Simulation summary

amorphous InGaZnO4, O atom (neighbours Ga at 1.86 Å (which has 5 O), Ga at 2.01 Å (5 O), In at 2.11 Å (5 O); H at 2.21 Å; 2.21 Å from the defect) at an O vacancy holding one H (charge -1; as H on metal; the missing O was bonded to 1 In, 1 Ga and 1 Zn; nearest metals In at 1.5 Å, Ga at 1.6 Å, Ga at 2.6 Å, Ga at 3.5 Å and Ga at 3.6 Å)
functional: DFT-r2SCAN
remark: such values missed their lab check; a learned potential made the glass; the structure isn't a minimum in HSE06; metals trap two of the electrons, and in HSE06 such forms are almost never as stable as charge +1; the sign means little, as η is near 1
quadrupole coupling C_Q of ¹⁷O: -2.85 MHz
field-gradient asymmetry η: 0.94